Simulation summary

formula	symmetry	functional	number of 3d electrons per chromium atom in filled states	Cr 3d-band center vs. EF (occupied states) [eV]	number of 3d electrons per manganese atom in filled states	Mn 3d-band center vs. EF (occupied states) [eV]	number of 4d electrons per rhodium atom in filled states	Rh 4d-band center vs. EF (occupied states) [eV]
tetragonal Cr4MnRh15	P4/mmm	r2SCAN	4.9	-2.41	5.5	-3.19	8.2	-3.03